{"formula": "CHOH on Rh(111) at an initial Cp coverage of 1.9 nm⁻²", "case": "1.57 nm² cell", "xc": "optB88-vdW//rev-vdW-DF2", "remark": "the same calculation in rev-vdW-DF2 missed its lab check on clean surfaces", "E_f [CH4(g)/H2O(g)/H2(g) reference] [eV]": 1.22}
{"formula": "gallium vacancy near the interface of HfO2 with the (0001) surface of GaN", "case": "0.9 Å into the GaN from interface 1, the Ga face, (0001), of GaN against HfO2, at a site bonded to 3 N + 1 O, Fermi level at the VBM of GaN, against α-Ga", "xc": "r2SCAN", "remark": "one site in one model; the defect moves or rebonds away from this site; includes a wider rearrangement of the stack; not converged with the cell's size; not checked against measurements", "defect formation energy E_f for q = +4 [eV]": 2.27, "defect formation energy E_f for q = +3 [eV]": 2.47, "defect formation energy E_f for q = +1 [eV]": 5.15}